Ti6IrGe2 (No. 189), neutral interstitial oxygen atom, 27-atom cell | TASK | average DOS within approximately ±0.4 eV of the Fermi level 0.782 states/eV per atom